{"formula": "Au10CoNi", "sg": "I4/mmm, #139", "xc": "PBEsol", "remark": "not the ground state", "lowest optical phonon at the zone centre (negative if imaginary) [cm⁻¹]": 42.35}
{"formula": "CaPdAlGe", "sg": "R3m, #160", "xc": "LDA", "volume [Å³/atom]": 19.7}
{"formula": "Ca4NPSe", "sg": "Cmcm, #63", "xc": "PBEsol", "mean electron mass [m_e]": 0.36}
{"formula": "ScYTa2O8", "sg": "P2", "xc": "HSE06", "volume [Å³/atom]": 12.2}
{"formula": "InSbS4", "sg": "P2/m, #10", "case": "-1.5% axial strain in the [010] direction", "xc": "MACE-MPA-0+D3(BJ) (machine-learned potential)", "remark": "doubtful: it relaxed to a cell whose proportions differ from the given one's by over 8%; without LO-TO splitting", "top optical phonon [cm-1]": 309}
{"formula": "PdAlO2", "sg": "P6_3/mmc, #194", "xc": "r2SCAN", "density [g/cm³]": 6.627, "mean distance to the nearest neighbour [Å]": 1.928, "lattice constant a [Å]": 2.830, "lattice constant c [Å]": 11.95, "mean distance from the Al site to its 6 nearest neighbours [Å]": 1.895}
{"formula": "LaSc2InN", "sg": "P4/mmm", "xc": "AM05", "volume [Å³/atom]": 20.7}
{"formula": "AgInAt4", "sg": "I-4, #82", "case": "+0.8% equibiaxial strain in (001)", "xc": "r2SCAN0+SOC", "computed smallest direct gap [eV]": 2.106}
{"formula": "aluminium monoxycarbide (Al2CO)", "sg": "I-42d, #122", "xc": "MACE-MPA-0 (machine-learned potential)", "bulk modulus [GPa]": 155}
{"formula": "BaTiAsPS8", "sg": "P3, #143", "xc": "r2SCAN", "hole mass (harmonic mean over directions) [m_e]": 1.153, "energy of mixing from BaTiP2S8 and BaTiAs2S8 in the P-3 structure [meV/atom]": 1.295}
{"formula": "caesium lithium sulphate (CsLiSO4)", "sg": "F-43m, #216", "case": "in the unit cell of CsLiSeO4", "xc": "PBEsol", "remark": "without LO-TO splitting", "top optical phonon [cm-1]": 1056}
{"formula": "Pb2ZnS3", "sg": "Cmcm, #63", "xc": "PET-MAD-S 1.6 (machine-learned potential)", "remark": "without LO-TO splitting", "top optical phonon [cm-1]": 323}